First-principles data

Compound  Space group  Method  Result
Y2CoC4 (yttrium cobalt carbide)  Ibam, #72  r2SCAN  ⟨V_Bader⟩(Y) 13.8 Å^3; ⟨V_Bader⟩(Co) 11.7 Å^3; ⟨V_Bader⟩(C) 12.8 Å^3
C10H18MnN2O8  P2_1/c, #14  r2SCAN+rVV10  ⟨V_Bader⟩(N) 12.0 Å^3; ⟨V_Bader⟩(H) 5.2 Å^3; ⟨V_Bader⟩(Mn) 10.0 Å^3; ⟨V_Bader⟩(C) 8.5 Å^3; ⟨V_Bader⟩(O) 16.7 Å^3
Ta4CoSi  I422  r2SCAN  ⟨V_Bader⟩(Ta) 15.9 Å^3; ⟨V_Bader⟩(Co) 14.4 Å^3; ⟨V_Bader⟩(Si) 16.1 Å^3
Li-Cd compound Li13Cd3  Amm2, #38  r2SCAN  ⟨V_Bader⟩(Li) 4.5 Å^3; ⟨V_Bader⟩(Cd) 76.2 Å^3
Li2TiCl6 (lithium titanium chloride)  R-3, #148  r2SCAN+rVV10  ⟨V_Bader⟩(Li) 3.5 Å^3; ⟨V_Bader⟩(Ti) 8.2 Å^3; ⟨V_Bader⟩(Cl) 28.8 Å^3
Sr-Ga-Al compound Sr3Ga4Al7  C2/m, #12  r2SCAN  ⟨V_Bader⟩(Sr) 18.5 Å^3; ⟨V_Bader⟩(Ga) 28.1 Å^3; ⟨V_Bader⟩(Al) 18.2 Å^3
Pd-Ag-Au compound Pd2AgAu  Imma, #74  r2SCAN  ⟨V_Bader⟩(Pd) 15.7 Å^3; ⟨V_Bader⟩(Ag) 14.9 Å^3; ⟨V_Bader⟩(Au) 17.9 Å^3
NaPb2MnBr8 (sodium lead manganese bromide)  P2/m, #10  r2SCAN+U+rVV10  ⟨V_Bader⟩(Na) 9.7 Å^3; ⟨V_Bader⟩(Pb) 24.1 Å^3; ⟨V_Bader⟩(Mn) 11.7 Å^3; ⟨V_Bader⟩(Br) 38.3 Å^3
Rb8At3Br4  C2/m  r2SCAN+rVV10  ⟨V_Bader⟩(Rb) 33.5 Å^3; ⟨V_Bader⟩(At) 68.7 Å^3; ⟨V_Bader⟩(Br) 53.7 Å^3
PbHoCuSe3  Pnma  r2SCAN  ⟨V_Bader⟩(Pb) 24.8 Å^3; ⟨V_Bader⟩(Ho) 15.7 Å^3; ⟨V_Bader⟩(Cu) 14.1 Å^3; ⟨V_Bader⟩(Se) 30.0 Å^3
C16H13Cl2FN2OS  P-1  r2SCAN+rVV10  ⟨V_Bader⟩(C) 9.5 Å^3; ⟨V_Bader⟩(H) 6.5 Å^3; ⟨V_Bader⟩(O) 18.9 Å^3; ⟨V_Bader⟩(N) 11.8 Å^3; ⟨V_Bader⟩(S) 24.7 Å^3; ⟨V_Bader⟩(Cl) 28.7 Å^3
CrNiAs (chromium nickel arsenide)  P-62m, #189  r2SCAN  ⟨V_Bader⟩(Cr) 10.9 Å^3; ⟨V_Bader⟩(Ni) 12.0 Å^3; ⟨V_Bader⟩(As) 17.6 Å^3
C6H8CuIN2  P21/c  r2SCAN+rVV10  ⟨V_Bader⟩(N) 12.7 Å^3; ⟨V_Bader⟩(H) 5.7 Å^3; ⟨V_Bader⟩(Cu) 14.0 Å^3; ⟨V_Bader⟩(C) 10.1 Å^3; ⟨V_Bader⟩(I) 46.4 Å^3
Hf-Rh-Pt compound Hf2RhPt  Cmcm, #63  r2SCAN  ⟨V_Bader⟩(Hf) 13.1 Å^3; ⟨V_Bader⟩(Rh) 20.8 Å^3; ⟨V_Bader⟩(Pt) 25.6 Å^3
C12H12CoN10O2S2  P2_1/c, #14  r2SCAN+rVV10  ⟨V_Bader⟩(Co) 9.1 Å^3; ⟨V_Bader⟩(C) 9.2 Å^3; ⟨V_Bader⟩(O) 17.7 Å^3; ⟨V_Bader⟩(N) 14.5 Å^3; ⟨V_Bader⟩(H) 4.7 Å^3; ⟨V_Bader⟩(S) 31.7 Å^3
TlSbO3  P6_322, #182  r2SCAN+rVV10  ⟨V_Bader⟩(Tl) 30.2 Å^3; ⟨V_Bader⟩(Sb) 9.2 Å^3; ⟨V_Bader⟩(O) 15.0 Å^3
Y2Co3IrP4  P-4m2  r2SCAN  ⟨V_Bader⟩(Y) 13.5 Å^3; ⟨V_Bader⟩(Co) 11.5 Å^3; ⟨V_Bader⟩(Ir) 18.7 Å^3; ⟨V_Bader⟩(P) 15.4 Å^3
Ti2V3B6  Cmmm  r2SCAN  ⟨V_Bader⟩(Ti) 8.8 Å^3; ⟨V_Bader⟩(V) 9.3 Å^3; ⟨V_Bader⟩(B) 9.2 Å^3
Hf-Rh-In compound HfRh4In3  I4/mmm, #139  r2SCAN  ⟨V_Bader⟩(Hf) 12.6 Å^3; ⟨V_Bader⟩(Rh) 18.5 Å^3; ⟨V_Bader⟩(In) 15.3 Å^3
Cs2NaMoF6 (cesium sodium molybdenum fluoride)  Fm-3m, #225  r2SCAN+U  ⟨V_Bader⟩(Cs) 31.2 Å^3; ⟨V_Bader⟩(Na) 8.4 Å^3; ⟨V_Bader⟩(Mo) 12.3 Å^3; ⟨V_Bader⟩(F) 15.0 Å^3
C11H14Cl3NO6  P2_1, #4  r2SCAN+rVV10  ⟨V_Bader⟩(C) 6.7 Å^3; ⟨V_Bader⟩(H) 6.1 Å^3; ⟨V_Bader⟩(O) 14.1 Å^3; ⟨V_Bader⟩(N) 16.7 Å^3; ⟨V_Bader⟩(Cl) 28.8 Å^3
Fe-Co-Ga compound Fe4CoGa2  R-3m, #166  r2SCAN  ⟨V_Bader⟩(Fe) 11.6 Å^3; ⟨V_Bader⟩(Co) 12.4 Å^3; ⟨V_Bader⟩(Ga) 13.0 Å^3
La6Cu6O17  P312  r2SCAN  ⟨V_Bader⟩(La) 18.4 Å^3; ⟨V_Bader⟩(Cu) 11.4 Å^3; ⟨V_Bader⟩(O) 13.3 Å^3
Rb2CoPt2S4 (rubidium cobalt platinum sulfide)  C2/m, #12  r2SCAN+rVV10  ⟨V_Bader⟩(Rb) 27.2 Å^3; ⟨V_Bader⟩(Co) 12.9 Å^3; ⟨V_Bader⟩(Pt) 21.8 Å^3; ⟨V_Bader⟩(S) 25.8 Å^3
La9Sn3C2 (lanthanum tin carbide)  P-3m1, #164  r2SCAN  ⟨V_Bader⟩(La) 26.6 Å^3; ⟨V_Bader⟩(Sn) 46.2 Å^3; ⟨V_Bader⟩(C) 16.3 Å^3
La-Zn-Ga compound LaZn6Ga2  P4/mmm, #123  r2SCAN  ⟨V_Bader⟩(La) 22.7 Å^3; ⟨V_Bader⟩(Zn) 15.5 Å^3; ⟨V_Bader⟩(Ga) 19.1 Å^3
CaFe2O2(PO4)2  Fddd, #70  r2SCAN+U  ⟨V_Bader⟩(Ca) 12.0 Å^3; ⟨V_Bader⟩(Fe) 7.2 Å^3; ⟨V_Bader⟩(P) 2.7 Å^3; ⟨V_Bader⟩(O) 13.1 Å^3
Zn3Te2Se  Cc, #9  r2SCAN+rVV10  ⟨V_Bader⟩(Zn) 16.1 Å^3; ⟨V_Bader⟩(Te) 38.5 Å^3; ⟨V_Bader⟩(Se) 31.5 Å^3
Nb5Pt  Cmmm  r2SCAN  ⟨V_Bader⟩(Nb) 16.4 Å^3; ⟨V_Bader⟩(Pt) 22.9 Å^3
Ba-Au-Sn compound BaAuSn3  I4mm, #107  r2SCAN  ⟨V_Bader⟩(Ba) 28.6 Å^3; ⟨V_Bader⟩(Au) 28.9 Å^3; ⟨V_Bader⟩(Sn) 28.5 Å^3
C6H24Ba2N2NiO24  P-1, #2  r2SCAN+U+rVV10  ⟨V_Bader⟩(Ba) 23.3 Å^3; ⟨V_Bader⟩(Ni) 8.7 Å^3; ⟨V_Bader⟩(C) 6.3 Å^3; ⟨V_Bader⟩(O) 16.0 Å^3; ⟨V_Bader⟩(N) 6.0 Å^3; ⟨V_Bader⟩(H) 2.5 Å^3
Er-Cu-Al compound Er6Cu16Al7  Fm-3m, #225  r2SCAN  ⟨V_Bader⟩(Er) 17.0 Å^3; ⟨V_Bader⟩(Cu) 17.2 Å^3; ⟨V_Bader⟩(Al) 10.2 Å^3